Calculated properties

| Crystal | Symmetry | System | Method | Remark | Result |
|---|---|---|---|---|---|
| Ag3PSe4 | Pmn2_1 | (100) surface, film 7.8 angstroms in thickness | DFT-LDA | - | calculated Eg (direct) 1.293 eV |
| CrPt6Au | P4/mmm | Ga substituting for Pt (next to 4 Au and 8 Pt), 1 in 24 | GGA-PBEsol | doubtful | net spin magnetic moment per cell 7.856 μ_B |
| MgLaSn | Fmmm | - | GGA-PBEsol | doubtful: it relaxed to a cell whose proportions differ from the given one's by over 8% | D(E) averaged from about 0.4 eV below to about 0.4 eV above EF 0.543 states/eV per atom; GH 34.24 GPa; Young's modulus E in the Hill approximation 84.92 GPa; C11 97.45 GPa; C12 49.95 GPa; C13 21.03 GPa |
| perovskite sodium iron trifluoride | - | (100) surface, film 8.5 angstroms in thickness | HISS | - | ionization energy 6.40 eV |